Task: estimate the PBEsol (partly with r²SCAN force constants) + T-matrix result for a calcium dopant on a carbon site (CaC) in 3C-SiC (charge state +3, 1 unpaired electron, off-center Ca) (remark: not checked against measurements; the defect's scattering is probably a little low; a charged defect's resonance can depend on the cell's size; leaves out scattering by the defect's spin or reorientation; from a small supercell, whose images affect the defect strongly).
Answer: lowest resonant phonon-scattering frequency, sharp or broad, from the scattering phase shifts 3.3 THz